Calculated properties

At the r²SCAN+SOC level, BaLa2Hg4 (space group Immm, orthorhombic) shows an electronic density of states near the Fermi level (within about 0.2 eV) of 0.870 states/eV per atom. Measurements on ZnO (hexagonal, P63mc) find an electron mass of 0.27 m_e (300 K). According to rMS-RPBEl, zinc(II) oxide (space group P3m1, trigonal) has an average electron effective mass of 0.14 m_0. According to r²SCAN, Sc2BC2 (space group I4/mmm, tetragonal) (+1.5% isotropic strain within the (001) plane) has a minimum optical phonon frequency ω_min at the Γ point (imaginary modes negative) of 207.8 cm^-1. At the PET-OMAD-S (machine-learned potential) level, ordered Cd0.6Zn0.4Te (space group Cm, monoclinic) (+1.6% isotropic strain within the (100) plane) shows a strain-induced change in total energy of 3.502 meV/atom and a mean in-plane stress (negative in compression) of 1.083 GPa. According to PBEsol+D3(BJ), C5H9NO3S (space group P1, triclinic) (4.5 GPa) has a calculated smallest direct gap of 3.947 eV. At the PBEsol level, FeCoSn (space group P3m1, trigonal) shows a volume of 13.5 Å³ per atom. At the DD-RSH-CAM level, Bi3NbO7 (space group C2221) (+2.4% biaxial strain in the (010) plane, other dimensions held) shows a calculated band gap E_g of 3.41 eV. According to r²SCAN, CrV2MoN4 (space group P-3m1, trigonal) ((0001) biaxial strain, ε_∥ = +2%, ε_⊥ = 0) has a calculated band gap E_g of 0.00 eV. According to r²SCAN, Co8Al (space group I4/mmm, tetragonal) (FM ordering) has a calculated band gap E_g of 0.00 eV. According to PET-OMat-S (machine-learned potential), TiMnIr (space group Imma, orthorhombic) has a B_0 of 207 GPa. At the LDA level, SnTeS4 (space group P2/m) (+1.5% shear strain between [100] and [010]) shows a calculated band gap E_g of 0.59 eV. According to r²SCAN+rVV10, Pb5HgS3Te3 (space group P3m1) has an average electron effective mass of 0.34 m_0. According to LC-ωPBE, Cs2InBiI6 (space group Fm-3m) (remark: doubtful: the run may have ended in a false, metastable or unconverged electronic or spin state) has a calculated smallest direct gap of 6.679 eV. At the HSE06 level, AgHS (space group Pmc21, orthorhombic) shows a calculated band gap E_g of 2.19 eV. At the PBEsol level, Y2Co4Si3P (space group P4mm) (+1% uniaxial strain along [110]) shows a volume of 14.0 Å³ per atom. According to r²SCAN+D3(BJ), PtSSe (space group R-3m, rhombohedral) (38% unlike-species pairs, R-3m ordering) has a volume of 20.5 Å³ per atom.